| Formula | Symmetry | System | Functional | Result |
|---|---|---|---|---|
| SnIn2CuAu4 | #25 | - | LDA | density of electronic states g(E) within roughly 0.2 eV on either side of the Fermi level 0.344 states/eV per atom |
| PbSiC2 | P3m1 | -1.5% biaxial strain in the (10-10) plane, other dimensions held | HSE06@PBE | calculated E_gap 1.49 eV |
| T-La2CuO4 | I4/mmm | - | revPBE | density of electronic states g(E) within roughly 0.2 eV on either side of the Fermi level 0.158 states/eV per atom |
| AlCuF4 | #65 | P = 0.5 GPa | GLLB-SC | calculated direct band gap 3.623 eV |
| cubic perovskite BaLiF3 | - | [110]–[001] shear strain: +4.5% | LDA | strain energy 4.223 meV/atom; shear stress 2.553 GPa |
| MoWNb2S8 | #25 | +3% uniaxial deformation along [100] | GFN1-xTB (tight binding) | calculated E_gap 0.00 eV |
| cubic spinel In2CdO4 | - | +1.5% (001) biaxial strain | HSE06@PBE | calculated E_gap 2.44 eV |
| Bi2In2Li3 | #12 | - | PET-MAD-S 1.6 (machine-learned potential) | lowest optical-branch frequency at the BZ center (negative for an imaginary mode) 26.94 1/cm |
| TaMoW2N4 | #156 | - | PBEsol | a-axis lattice constant 2.846 Å; c-axis lattice parameter 11.53 Å; theoretical density 14.38 g/cm^3; nearest-neighbor distance averaged over all atoms 2.160 Å; minimum first-shell coordination distance d_min of Ta 2.229 Å; longest Ta bond length in the first coordination shell 2.258 Å |
| KLaTi2O6 | Fm-3m | - | LDA | theoretical density 5.374 g/cm^3; nearest-neighbor distance averaged over all atoms 2.085 Å |
| Ag6AuPd | #123 | -1% uniaxial deformation along [001] | PBEsol | density of electronic states g(E) within roughly 0.2 eV on either side of the Fermi level 0.236 states/eV per atom; strain energy 0.255 meV/atom; uniaxial tensile stress (negative in compression) -0.574 GPa |
| TaSi2C2Sn | Imm2 | - | PBEsol | theoretical density 7.251 g/cm^3; nearest-neighbor distance averaged over all atoms 2.046 Å; a-axis lattice constant 3.004 Å; unit cell dimension b 3.050 Å; c-axis lattice parameter 18.99 Å; ⟨d_NN⟩ (Ta site, 2-fold coordination) 2.681 Å |